Simulation summary

Within PET-OMAD-S (machine-learned potential), calcite-type gallium orthoborate (R-3c) (-1.5% uniaxial strain parallel to [1-100]) is found to have an E_strain of 2.010 meV per atom and a stress along the uniaxial loading direction (positive for tension) of -4.917 GPa.
Within PBE+D3, Al1 Ga1 In1 N3 (Cm) is found to have a ΔE_f of -0.73 eV atom⁻¹.
Within r2SCAN, CsNa7Ni2O6 (C2/m) is found to have a theoretical band gap on the k-point mesh, which may exceed the true gap (0 if below 0.1 eV) of 1.01 eV.
Within AM05, Al1 In1 N3 Sc1 (P3m1) (shear strain of +5.4% between the [1-100] and [0001] directions) is found to have a reciprocal of the direction-averaged inverse hole effective mass of 0.567 m₀.
Within PBE, Co3Ni11As4P3 (P-6) is found to have a net magnetic moment μ of 0.00 μB/atom.
Within PBE, Mn1 O1 Te1 (Imm2) is found to have a near-Fermi-level density of states (DOS, window half-width ≈ 0.4 eV) of 0.414 states/eV per atom and a maximum spin magnetic moment on a single atom of 2.810 Bohr magnetons.
Within GFN1-xTB (tight binding), Mo1 Nb1 Se8 W2 (Imm2) (+2.25% (010) biaxial strain) is found to have a near-Fermi-level density of states (DOS, window half-width ≈ 0.4 eV) of 0.321 states/eV per atom, an E_strain of 9.808 meV per atom and a mean in-plane stress σ_∥ (positive = tensile) of 3.494 GPa.
Within PBE+D3(BJ), Mo2SSe3 (P-6m2) (+0.75% biaxial strain in the (0001) plane) is found to have a reciprocal of the direction-averaged inverse hole effective mass of 1.011 m₀, an E_strain of 1.485 meV per atom and a mean in-plane stress σ_∥ (positive = tensile) of 1.755 GPa.
Within PBE, Al3 Ni1 Ru1 (I4mm) (under an applied pressure of 2.5 GPa) is found to have a theoretical E_gap of 0.00 eV.
Ge5 Si4 Sn1 (I-4m2) was studied in PBEsol, where its a equals 3.990 Å, its unit-cell parameter c equals 28.32 Å, its ρ equals 4.378 g/cm3 and its ⟨d_NN⟩ equals 2.429 Å.
rock-salt InN (Fm-3m) (+0.75% biaxial strain in the (001) plane) was studied in RPBE, where its E_strain equals 0.992 meV per atom and its mean in-plane stress σ_∥ (positive = tensile) equals 1.700 GPa.
Al2 Ba1 O6 Sn1 (R32) (under an applied pressure of 3 GPa) was studied in PBE (remark: doubtful), where its reciprocal of the direction-averaged inverse hole effective mass equals 1.208 m₀.